DFT results

## NbOBrI [C2, monoclinic]
PBE+D3(BJ) results
lowest zone-center optical phonon frequency (negative if imaginary): 62.34 cm-1

## BaAu2 (11-20) surface [P6/mmm, hexagonal], slab thickness = 4.8 Å
r2SCAN results
WF: 3.8 eV

## alpha-tin selenide
rev-vdW-DF2 results
effective mass of electrons: 0.15 m0

## CuPt-ordered In0.5Ga0.5P (11-20) surface [R3m, rhombohedral], slab thickness = 8.1 Å
PBEsol+D3(BJ) results
computed lowest direct band-gap energy E_dir: 1.459 eV
observed: bulk In0.5Ga0.5P (CuPt-ordered, R3m): band gap 1.85 eV (298 K, ordered alloy, smallest gap observed)

## PdSn (010) surface [Pnma, orthorhombic], slab thickness = 8.0 Å
PBE results
WF: 4.3 eV

## cobalt aluminide (CoAl) [R-3m, rhombohedral], (11-20) facet, slab thickness = 5.4 Å
PBE results
electronic DOS in a window of about ±0.2 eV centered on the Fermi energy: 0.993 states/eV per atom
degree of spin polarisation around E_F: -47.36 %
maximum atom-resolved spin moment: 1.104 μB

## AlGaO3 [R3c, rhombohedral], Al_{Ga} (q = 0) center, pure-element reservoirs, 40-atom supercell
PBE results
remark: doubtful: it includes the strain energy of another functional's geometry
defect formation energy: -3.1 eV

## wolframite InTaO4 [P2/c], (001) surface, 10.3 Å film
optB86b-vdW results
ionisation energy: 6.9 eV